Simulation summary

AlB2Ga2P5 (R3m, rhombohedral) was studied in r2SCAN+rVV10+SOC, where its theoretical direct band gap equals 1.028 eV. Within rVV10, Ag2Br6Te (R-3, rhombohedral) is found to have a theoretical direct band gap of 1.702 eV. Within HSE12s, AsCuZn (P6_3mc, hexagonal) (remark: doubtful) is found to have a theoretical direct band gap of 0.259 eV. Within r2SCANh, AsCuNa2 (Cmcm, orthorhombic) is found to have a theoretical direct band gap of 1.493 eV. Within GW (G0W0@r2SCAN), Be2MgSe5Zn2 (R3m, rhombohedral) (same cell size and shape as MgBe2Zn2S5) is found to have a theoretical direct band gap of 4.189 eV. HfO8SiSn2 (I-4m2, tetragonal) was studied in RS-DDH, where its theoretical direct band gap equals 4.883 eV. Within HSE06, Na8SF6 (R-3) is found to have a theoretical direct band gap of 4.172 eV. In experiments on SrSe (NaCl structure, Fm-3m), the smallest direct gap is 4.47 eV (2 K, at X). Within LDA, SrSe (strontium selenide) (R3m, rhombohedral) is found to have a theoretical direct band gap of 2.297 eV.